{"compound": "MnIr₃Al₂(10-10)", "space_group": "P-3m1", "system": "film 11.0 angstroms in thickness", "method": "HSE06", "electronic density of states near the Fermi level (within about 0.2 eV) [states/eV per atom]": 0.226, "spin polarization around the Fermi energy [%]": 28.48, "highest spin moment of any atom [μ_B]": 4.034}
{"compound": "CaTl2I4", "space_group": "C2/m", "system": "(100) surface, 6.5 Å film", "method": "HSE06", "calculated minimum direct energy gap [eV]": 3.516}